magnesium iron boride MgFe2B2 in #139 by MACE-MPA-0 (machine-learned potential) (remark: not the ground state) -> formation energy -0.16 eV per atom